Calculated properties

formula & space group & system & method & result \\
\hline
tetragonal SrEuGe$_{2}$N$_{4}$ & I-4 & - & r²SCAN + SOC & orbital contribution to the Sr magnetic moment with spins oriented along the c axis -0.001 μ_B; orbital contribution to the Eu magnetic moment with spins oriented along the c axis -0.020 μ_B; orbital contribution to the Sr magnetic moment with spins oriented along the a axis -0.002 μ_B; orbital contribution to the Eu magnetic moment with spins oriented along the a axis -0.025 μ_B \\
tetragonal ErPO$_{4}$ & I4$_{1}$/amd & substitutional Mn on the Er site ($\mathrm{Mn_{Er}}$), in the growth that favours it most & r²SCAN with HSE06 band edges & defect formation energy with E$_{F}$ halfway between the VBM and CBM -0.57 eV \\